Simulation summary

compound	case	functional	remark	Si 2p3/2 binding energy (referenced to the vacuum level of the adsorbate-free surface, calibrated to one measured line) [eV]	Si 2p3/2 core-level shift with respect to the substrate line [eV]
adsorbate-free Si(100) with buckled Si-Si dimers in a p(2×2) arrangement	Si atom (bonded to 2 H and 2 N) of intact adsorbed SiH2(NHtBu)2, at a coverage of 0.42/nm²	HSE06 ΔSCF on r2SCAN+rVV10 geometries	its lab check passed, but had no case like this; at best metastable, as a reacted form is lower	106.51	2.21